Calculated properties

tetragonal Li3TaO4 (No. 113); DFT-LDA (remark: doubtful: it includes the strain energy of another functional's geometry); E − E(Pmn21 ordering) 23.73 meV per atom
monoclinic PdPtB (No. 10); r²SCAN+rVV10 (remark: doubtful: it includes the strain energy of another functional's geometry); E − E(Pmn21 ordering) -10.64 meV per atom
tetragonal Pb3SnS4 (No. 123), Pm-3m order; PBE0 (remark: doubtful: it includes the strain energy of another functional's geometry); E − E(Pmn21 ordering) 16.06 meV per atom